Simulation summary

When an O atom (neighbours Ga at 1.86 Å (which has 4 O), In at 2.20 Å (5 O), In at 2.32 Å (5 O), In at 2.43 Å (5 O); 2.75 Å from the defect) at an O vacancy holding one H (charge +1; as H on metal; the missing O was bonded to 1 In, 1 Ga and 1 Zn; nearest metals Zn at 1.8 Å, In at 2.0 Å, Ga at 2.8 Å, Zn at 3.0 Å and Zn at 3.3 Å) in amorphous InGaZnO₄ with a low mass density of 5.24 g cm⁻³ is calculated with r2SCAN meta-GGA (remark: such values missed their lab check; a learned potential made the glass; the structure isn't a minimum in HSE06; the sign means little, as η is near 1), the ¹⁷O C_Q is 3.30 MHz and the η_Q is 0.98.

We ran transition-state theory on HSE06-D3(BJ)//r2SCAN+rVV10 with a ωB97M-V cluster correction on the etch step (*O)3SiF + COF2(g) → (*O)2SiF2 + *OCOF (COF2 breaking the Si-O back bond) on a-SiO₂ surface with OH coverage of 4.1 nm⁻² (at the Si atom initially bonded to one F (1.58 Å) and three O (1.60, 1.61, 1.63 Å), 1.63 Å bond cleaved, 1.45 nm² surface cell) (remark: r2SCAN+rVV10 missed its lab check on barriers; one patch of a glass that a learned potential made; one site of one small amorphous model; the reference surface relaxed to a lower form; the surface is metastable, as it has a lower form) and found that its log10 of the elementary-step rate per free surface site in s⁻¹ from the gas at p = 1 Torr and T = 25 °C is -27.5, its log10 of the elementary-step rate per free surface site in s⁻¹ from the gas at p = 1 Torr and T = 250 °C is -15.5, its log10 of the elementary-step rate per free surface site in s⁻¹ from the gas at p = 1 Torr and T = 600 °C is -8.9, its log10(k/s⁻¹) for barrier crossing from the adsorbed state at 25 °C is -23.1, its log10(k/s⁻¹) for barrier crossing from the adsorbed state at 250 °C is -8.5 and its log10(k/s⁻¹) for barrier crossing from the adsorbed state at 600 °C is -0.8.